Calculated properties

At the SevenNet-0 (machine-learned potential) level, SrPbSn2O6 (R3) (uniaxially strained by -1.6% along [0001]) shows a strain energy of 0.885 meV atom⁻¹ and a σ (uniaxial, tension positive) of -1.149 GPa. At the PET-OMAD-S (machine-learned potential) level, TlSe-type InGaSe2 shows a wavenumber of the lowest-lying optical phonon at the Brillouin zone centre (negative if imaginary) of -43.19 cm⁻¹. At the PET-OMAD-S (machine-learned potential) level, CsCaAs (P4/nmm) shows an elastic tensor component C44 of 7.78 GPa, a Poisson's ratio (Hill) of 0.268, a longitudinal sound speed in the polycrystalline material of 3.130 km s⁻¹, a polycrystalline shear wave velocity of 1.762 km s⁻¹ and a Debye temperature from elastic constants of 177.3 K. At the PET-OMat-S (machine-learned potential) level, MgAg2SbS4 (I-42m) (remark: without LO-TO splitting) shows a highest-frequency Γ mode without LO–TO splitting of 306 cm⁻¹.